Computed values

A freestanding (110) thin film (t = 1.09 nm) of Ir [Fm-3m] (8 layers of atoms, upper face decorated with ordered chlorine adatoms (9.5 nm⁻²), J ∥ [001], T = 300 K) was studied in PBEsol + non-self-consistent spin-orbit coupling on rescaled r2SCAN geometries (remark: not checked against measurements; functionals differ widely on its moments; the adsorbed atoms are so close that they probably repel and overlap; for the clean film: a lower magnetic state may have been missed), where its ballistic conductance normalized to the clean-film value in the same crystallographic direction equals 0.933.